Calculated properties

monoclinic Er(OH)2Br (space group P21/m, no. 11) by r²SCAN+rVV10 => formation enthalpy -2.25 eV per atom
triclinic C8H7BaNO5 (space group P-1, no. 2) by r²SCAN+rVV10 => V_zz(Ba) 8.83 ×10²¹ V/m², EFG asymmetry parameter η at the Ba site 0.59, magnitude of e²qQ/h at the Ba site 50.4 MHz, maximum barium nuclear quadrupole resonance (NQR) frequency 26.6 MHz, V_zz(N) -8.08 ×10²¹ V/m², EFG asymmetry parameter η at the N site 0.35
monoclinic Mg2Pt2In (space group C2/c, no. 15) by r²SCAN => interband imaginary permittivity ε″ at 3 eV 12, interband imaginary permittivity ε″ at 5 eV 5.8
orthorhombic NaFeO2 (space group Pna21, no. 33) by HSE06 => computed band gap E_g 4.66 eV
NaCdSb (space group Pnma) by r²SCAN+rVV10 => m*_h,a 0.27 m_0, c-axis hole effective mass 0.73 m_0, hole eff. mass (b direction) 0.85 m_0
orthorhombic Ag2Se (space group Cmcm, no. 63) by r²SCAN => m*_h,a 0.22 m_0, hole eff. mass (b direction) 1.2 m_0, c-axis hole effective mass 2.5 m_0; vs experiment: Ag2Se (P212121): hole mass = 0.54 m_e
orthorhombic InTa2Te4 (space group Imm2, no. 44) by r²SCAN+rVV10 => real part of the dielectric constant at a wavelength of 633 nm 15, imaginary part of the dielectric constant at a wavelength of 633 nm 9.0
Y5AuSe4 (space group I4/m) by r²SCAN => interband imaginary permittivity ε″ at 0.5 eV 44, interband imaginary permittivity ε″ at 0.75 eV 32, interband imaginary permittivity ε″ at 1 eV 31, interband imaginary permittivity ε″ at 1.25 eV 20, interband imaginary permittivity ε″ at 1.5 eV 15, interband imaginary permittivity ε″ at 2 eV 8.5
hexagonal EuSnSi3O9 (space group P-6c2, no. 188), Eu-151 Moessbauer spectrometry by r²SCAN => isomer shift at Eu nuclei (EuF3 standard) -15.2 mm/s, Eu quadrupole interaction eQV_zz 21.44 mm/s, V_zz(Eu) 17.1 ×10²¹ V/m², EFG asymmetry parameter η at the Eu site 0.00
2H-CuCrO2 by r²SCAN+U shifted to the HSE06 gap => ordinary-ray index of refraction at a wavelength of 589 nm 2.61, RI at 589 nm (along c) 2.36
Fe2ScSnO6 (space group P1) by HSE06 => computed minimum direct energy gap 2.98 eV, computed E_gap with SO coupling 1.73 eV
trigonal Mg2Al2Se5 (space group P-3m1, no. 164) by r²SCAN+rVV10 => mean Bader charge on magnesium atoms 1.68 e, mean Bader charge on aluminum atoms 2.21 e, mean Bader charge on selenium atoms -1.56 e
orthorhombic Y2MgIn3 (space group Fmmm, no. 69) by r²SCAN => bulk elastic modulus 62 GPa
tetragonal Ba2Sr4As3O2 (space group I4/mmm, no. 139) by r²SCAN+rVV10 (remark: metallic, and in good metals electrons carry most of the heat) => Pugh's ductility index (B/G) 2.03, longitudinal wave velocity 4.05 km/s, shear sound velocity 2.21 km/s, mean sound velocity v_m 2.46 km/s, Debye temperature 241 K, lower limit of lattice thermal conductivity 0.51 W m⁻¹ K⁻¹
LiHgCl3 (space group Cmc21) by r²SCAN+rVV10 => mercury 5d occupation number per atom 10, centre of gravity of the occupied Hg 5d states with respect to the top of the valence band -5.22 eV, chlorine 3p occupation number per atom 5.6, centre of gravity of the occupied Cl 3p states with respect to the top of the valence band -1.66 eV
K7Ta(SO4)6 (space group R-3) by HSE06 => computed band gap E_g 5.32 eV
orthorhombic AgC4PN4F2 (space group Pbcm, no. 57) by r²SCAN => silver 4d occupation number per atom 9.8, centre of gravity of the occupied Ag 4d states with respect to the top of the valence band -0.75 eV, carbon 2p occupation number per atom 2.4, centre of gravity of the occupied C 2p states with respect to the top of the valence band -3.75 eV, phosphorus 3p occupation number per atom 1.8, centre of gravity of the occupied P 3p states with respect to the top of the valence band -8.83 eV
tetragonal Hf2Zr6Pd3Ag (space group P4/mmm, no. 123) by r²SCAN => cell volume per atom 20.2 A^3/atom
monoclinic CsSeH (space group P21/m, no. 11) by r²SCAN+rVV10 => valence-band separation E_v1 − E_v2 0.00 eV
trigonal ScMo3Fe8 (space group P3m1, no. 156) by r²SCAN => shear elastic modulus 93.5 GPa, E 238 GPa, transverse contraction ratio 0.27, density 8.08 g/cm³, bulk modulus −V(∂P/∂V) 173 GPa, A^U 0.08
SrZnGa2Al (space group I-4m2) by r²SCAN => cell volume per atom 20.4 A^3/atom
tetragonal TlSb4F13 (space group I-4, no. 82) by r²SCAN with spin–orbit coupling => r2SCAN+SOC band gap 5.11 eV
rhombohedral Sc8Sb3PTe4 (space group R-3m, no. 166) by r²SCAN => λ_dip (reflectance) 500 nm, minimum reflectance of the dip 33 %
YSn2 (space group Cmmm) by r²SCAN => lightness (L*) 79, redness (a*) 1, colour coordinate b* 1, CIELAB chroma C* 2
orthorhombic Mg5Rh6Sb (space group Immm, no. 71) by r²SCAN => reflectance at 450 nm 52 %, reflectance at 550 nm 55 %, reflectance at 633 nm 57 %, reflectance at 650 nm 57 %
La3Pt4Si2 (space group C2/m) by r²SCAN => formation enthalpy -1.22 eV per atom
Zr4Ti2Ga3N3 (space group C2/c) by r²SCAN => PDOS(E_F) of zirconium 4d orbitals per eV per atom of Zr 0.52, PDOS(E_F) of titanium 3d orbitals per eV per atom of Ti 0.75, PDOS(E_F) of gallium 4s orbitals per eV per atom of Ga 0.014, PDOS(E_F) of gallium 4p orbitals per eV per atom of Ga 0.19, PDOS(E_F) of nitrogen 2p orbitals per eV per atom of N 0.046
Co3MnN4 (space group I-42m) by r²SCAN => cell volume per atom 9.9 A^3/atom
tetragonal LaScIn (space group P4/nmm, no. 129) by r²SCAN => formation enthalpy -0.48 eV per atom
tetragonal La2Rh2AsPO2 (space group P4mm, no. 99) by r²SCAN => oxygen 2p occupation number per atom 4.7, occupied O 2p band centre relative to E_F -4.32 eV
triclinic Ba(OH)Cl·4H2O (space group P-1, no. 2) by r²SCAN+rVV10 => mean Bader charge on barium atoms 1.69 e, mean Bader charge on oxygen atoms -1.28 e, mean Bader charge on hydrogen atoms 0.61 e, mean Bader charge on chlorine atoms -0.78 e
orthorhombic (NH4)(N3) (space group Pmna, no. 53) by r²SCAN+rVV10 shifted to the HSE06 gap => direct absorption onset at α = 1 μm⁻¹ 5.87 eV, computed absorption onset relative to the band gap 0.34 eV, direct absorption onset at α = 10 μm⁻¹ 6.02 eV, coefficient of direct absorption for 589 nm light 0.00 per μm, theoretical maximum power conversion efficiency of a 0.5 μm thick solar cell from direct absorption 0.0 %